Calculated properties

PBE run on Li2H2SbCl (space group Pm) finished: lattice constant a = 4.758 Å, b = 4.029 Å, lattice parameter c = 5.969 Å, mass density = 2.513 g/cm³, average nearest-neighbor distance = 2.040 Å, angle β between the conventional lattice vectors a and c = 91.31 degrees